MgTi₄SnC₂ (#187) | hybrid DFT (HSE06) | DOS within ~0.2 eV of EF 0.305 states/eV per atom
ZnAlSbTe (R3m) | DFT (PBEsol) | lowest optical phonon frequency at Γ (imaginary shown as negative) 43.79 cm^-1
HfIn₂ (#123) | hybrid DFT (HSE06) | bulk modulus B 74 GPa
HfTiWC₂ (#160) | N12 | ΔEf -0.6 eV atom⁻¹
ordered Sn₀.₂₅Si₀.₂₅Ge₀.₅ (#6), +1% uniaxial strain along [010] | DFT (PBEsol) | lowest optical phonon frequency at Γ (imaginary shown as negative) 43.22 cm^-1
SrZnGaN (#129) | v2-sregTM (remark: doubtful) | DOS within ~0.2 eV of EF 0.271 states/eV per atom
PtSe₂I₆ (#2) | optB86b-vdW | ΔEf -0.4 eV atom⁻¹
Cs₂MgI₃Cl (#71) | DFT (r2SCAN) | highest phonon frequency at q = 0 for the cell used in the calculation 192.5 cm^-1 | mixing enthalpy with respect to I4/mmm Cs₂MgCl₄ and I4/mmm Cs₂MgI₄ 1.010 meV per atom